Calculated properties

Within PBEsol, the (110) surface of CaBiO2Cl (space group P21/m) (10.2 Å film) is found to have an electron affinity of 3.1 eV. Within TASK, Br substituting for I (2-fold site) in a sheet of ScOI (Br doping level: 25%) (remark: doubtful) is found to have an electron affinity of 3.4 eV. The (11-20) surface plane of B8 MgTe (6.3 Å thick film) was studied in TASK, where its electron affinity equals 2.9 eV. The (100) surface plane of BaI$_4$ (space group P-1, No. 2) (23.0 Å thick film) was studied in r²SCAN+D3(BJ)-ATM, where its electron affinity equals 4.4 eV. Within r²SCAN+D4, the (11-20) surface plane of KInO$_2$ (space group P6$_3$/mmc, No. 194) (6.6 Å thick film) is found to have an electron affinity of 2.1 eV. Within r²SCAN, the (100) surface plane of SrAu$_2$SiSe$_4$ (space group I222, No. 23) (13.1 Å thick film) is found to have an electron affinity of 3.6 eV. The (010) surface plane of Cd$_3$HgSeTe$_3$ (space group Cm, No. 8) (11.3 Å thick film) was studied in HSE06, where its electron affinity equals 4.1 eV. The (100) surface plane of PdTl$_2$Br$_2$Cl$_4$ (space group I4/mmm, No. 139) (10.4 Å thick film) was studied in HSE06, where its electron affinity equals 5.8 eV.